First-principles data

We ran DFT (PBEsol) on Bi at the Σ5 (001) twist grain boundary in bcc Mo (0.99 nm² per solute atom) (remark: the same calculation in r2SCAN missed its lab check) and found that its E_seg at the most favorable segregation site, relative to a substitutional site in bulk Mo (negative if bound) is -1.24 eV.

We ran r2SCAN meta-GGA on Ni at the coincidence-site interface joining Mo(110) to TiN(001) (substitutional solute on the Mo sublattice at 1.1 Å from the interfacial plane, 0.84 nm² per solute, 12:10 supercell matching, rotation 26.2°, in-plane strain in TiN of -1.9% and -4.1%) (remark: not checked against measurements; an idealized interface, with no sites tried inside the TiN) and found that its segregation energy ΔE_seg from a bulk Mo substitutional site (negative if bound) is -0.95 eV.